DFT results

formula, system, method, remark, "core-level Ru 3d5/2 binding energy (from the Fermi level, calibrated to one measured line) [eV]", core-level Ru 3d5/2 binding-energy shift (relative to the substrate's own line) [eV]
clean Ru(0001), "surface Ru atom (bonded to H and 9 Ru; level with the adsorbate-free surface's top heavy atom) beside intact adsorbed Hf(NEtMe)4, coverage 0.63 per nm²", PBEsol ΔSCF on r²SCAN+rVV10 geometries, "its lab check passed, but had no case like this", 279.71, -0.28